Simulation summary

compound; case; theory; remark; result
clean TiN(100) surface; "surface Ti atom (bonded to 5 N, and to C of the adsorbate; 0.1 Å below the adsorbate-free surface's top heavy atom) beside intact adsorbed CH2, adsorbed at an areal density of 0.86/nm²"; r2SCAN ΔSCF on r2SCAN+rVV10 geometries; "its lab check passed, but had no case like this; its calibration, in a metal, may not carry over"; Ti 2p3/2 core-level binding energy relative to E_F (calibrated against one experimental peak) 454.91 eV
clean α-Al2O3(0001) surface; Ti atom (bonded to 4 Br, and to 3 O of the surface) of intact adsorbed TiBr4, adsorbed at an areal density of 0.73/nm²; PBEsol ΔSCF on r2SCAN+rVV10 geometries; "its lab check passed, but had no case like this; partly dissociated, with a bond stretched by over 18%; its calibration, in a metal, may not carry over; less sure, as electrons probably drifted into a level that the hole pulls down; less sure for a transition metal in a compound"; Ti 2p3/2 core-level binding energy (CLBE, from the surface's pre-adsorption vacuum level, aligned to one measured peak) 462.64 eV